First-principles data

trigonal Cs<sub>3</sub>ClBr<sub>2</sub> in P-3m1 / r²SCAN / m<sub>e</sub>*: 0.40 mₑ
tetragonal AgPbSeF in P4/nmm, -2% equibiaxial strain in (001) / r²SCAN (remark: doubtful: two programs disagree under PBEsol) / m<sub>e</sub>*: 0.65 mₑ
monoclinic Cu<sub>4</sub>CdSi<sub>2</sub>S<sub>7</sub> in C2 / r²SCAN / m<sub>e</sub>*: 0.23 mₑ
triclinic lanthanum sodium bismuth sulfide LaNa<sub>2</sub>BiS<sub>4</sub> in P-1, uniaxial [001] strain of -3%, laterally clamped / r²SCAN / m<sub>e</sub>*: 0.89 mₑ
trigonal KNaPH in P3m1 / BEEF-vdW / m<sub>e</sub>*: 0.26 mₑ
monoclinic C<sub>18</sub>H<sub>8</sub>Se<sub>4</sub> in P2<sub>1</sub>/c / rVV10 / m<sub>e</sub>*: 3.14 mₑ
orthorhombic calcium lead tin oxide CaPbSn<sub>2</sub>O<sub>6</sub> in Pmm2 / r²SCAN / m<sub>e</sub>*: 0.28 mₑ
trigonal SiC in P3m1, -1% equibiaxial strain in (11-20) / GFN1-xTB (tight binding) / m<sub>e</sub>*: 0.61 mₑ; vs experimental value: unstrained SiC (phase not stated): electron mass = 0.6 m_e
monoclinic Ag<sub>2</sub>MgSiSeTe<sub>3</sub> in Cm / r²SCAN / m<sub>e</sub>*: 0.15 mₑ
rhombohedral rubidium lead chloride RbPbCl<sub>3</sub> in R-3c / r²SCAN / m<sub>e</sub>*: 0.49 mₑ
tetragonal strontium platinum hydride Sr<sub>2</sub>PtH<sub>4</sub> in I4/mmm / GGA-PBEsol / m<sub>e</sub>*: 0.38 mₑ
monoclinic Rb<sub>2</sub>LaSbTe<sub>3</sub>S in Pm / GGA-PBEsol (remark: doubtful) / m<sub>e</sub>*: 0.23 mₑ
monoclinic Ba<sub>2</sub>BiSb<sub>3</sub>Se<sub>8</sub> in Cm / rSCAN / m<sub>e</sub>*: 0.23 mₑ
C6H10BrNPbS2 in P-1 / vdW-DF3-opt1 / m<sub>e</sub>*: 1.41 mₑ
tetragonal cesium lanthanum tin oxide CsLaSn<sub>2</sub>O<sub>6</sub> in P4/mmm / GGA-PBEsol / m<sub>e</sub>*: 0.18 mₑ
Pb3O4 in Pbam, -0.5% biaxial strain in the (001) plane / HSE06 / m<sub>e</sub>*: 0.47 mₑ
rhombohedral Ba<sub>4</sub>HgPb<sub>2</sub> intermetallic in R-3m / r²SCAN / m<sub>e</sub>*: 0.49 mₑ
triclinic C<sub>20</sub>H<sub>20</sub>S<sub>2</sub> in P-1, under an applied pressure of 0.5 GPa / LDA (remark: doubtful) / m<sub>e</sub>*: 3.15 mₑ
orthorhombic lead magnesium selenide Pb<sub>2</sub>MgSe<sub>3</sub> in Immm, under biaxial strain of +3% in the (001) plane, other dimensions fixed / LDA (remark: doubtful) / m<sub>e</sub>*: 0.18 mₑ
tetragonal BaLuTe<sub>2</sub>Br in P4/mmm / TASK / m<sub>e</sub>*: 0.29 mₑ
C4H6O2 in Fdd2 / HSE06+D3 / m<sub>e</sub>*: 1.52 mₑ
cubic CaSiO<sub>3</sub> perovskite in Pm-3m, under an applied pressure of 6 GPa / N12 / m<sub>e</sub>*: 0.44 mₑ
trigonal uranium bismuth oxide UBi<sub>2</sub>O<sub>6</sub> in P-3m1 / PBEsol+SOC (remark: doubtful) / m<sub>e</sub>*: 6.17 mₑ
tetragonal yttrium gallium oxide YGaO<sub>3</sub> in P4mm / TASK / m<sub>e</sub>*: 0.40 mₑ
SnAsS3 in C2/m / TASK / m<sub>e</sub>*: 0.32 mₑ
Lu8O8H7F in R3m / GGA-PBEsol / m<sub>e</sub>*: 0.84 mₑ
monoclinic Se<sub>3</sub>Te<sub>2</sub> in Cc, +2.4% equibiaxial strain in (001) / MGGAC / m<sub>e</sub>*: 0.56 mₑ
CdBe7S5Se3 in P3m1 / GGA-PBEsol / m<sub>e</sub>*: 0.50 mₑ
rhombohedral indium aluminum phosphide In<sub>2</sub>Al<sub>3</sub>P<sub>5</sub> in R3m, with the lattice vectors of Ga<sub>2</sub>Al<sub>3</sub>P<sub>5</sub> / r²SCAN / m<sub>e</sub>*: 0.34 mₑ
monoclinic strontium calcium chloride Sr<sub>2</sub>CaCl<sub>6</sub> in C2/m / PBEsol+D3(BJ) / m<sub>e</sub>*: 1.06 mₑ
monoclinic LiH<sub>4</sub>PCO<sub>3</sub> in P2<sub>1</sub>/c / LDA / m<sub>e</sub>*: 0.61 mₑ
n-decane (C<sub>10</sub>H<sub>22</sub>), under an applied pressure of 1.5 GPa / mBJ / m<sub>e</sub>*: 1.01 mₑ